formula	space group	case	method	result
NbFeCo3Cu3	P-4m2, no. 115	ε_[001] = -2.4%, uniaxial	PBEsol	magnetic moment 0.56 μ_B/atom
Ru3Cu2NiAl6	Cmmm, no. 65	-	TPSS	electronic density of states near the Fermi level (within about 0.4 eV) 0.286 states/eV per atom